Calculated properties

1. an antiparallel bilayer of ZrSe2 in AbC AcB stacking, at -4% biaxial strain, sites lettered from the bottom, anions in capitals: optB86b-vdW (remark: not checked against measurements; rough, as the gap is nearly or fully closed) valence band edge referenced to the upper vacuum level -5.235 eV, conduction-band minimum (CBM) measured from the upper-surface vacuum level -5.444 eV